DFT results

Calculations on the point defect Ag_Zn in MgZn2Al2 (I4/mmm) (substituted fraction x = 1/10) with DFT-r2SCAN yield an a of 3.879 Å, a c lattice constant of 11.74 Å, a mean dopant–neighbour distance over the 5 closest atoms of 2.610 Å and a volumetric strain based on volume per atom of 0.800 %.

Calculations on the (100) face of LaCuAuGe2 (I-4m2) (10.7 Å thin film) with DFT-r2SCAN yield a work function φ of 3.98 eV.

Calculations on the (001) face of NiAu2Sn4 (C2/m) (17.3 Å thin film) with DFT-r2SCAN yield a ⟨dNN⟩ of 2.621 Å, a distance between the top and bottom atomic planes of the slab of 16.77 Å and a minimum interatomic distance of 2.558 Å.

Calculations on 2H delafossite copper aluminum oxide with DFT-HSE06 yield a calculated width of the largest electronic gap close to EF of 3.518 eV and a calculated ε(lowest unoccupied) − ε(highest occupied) of 3.518 eV.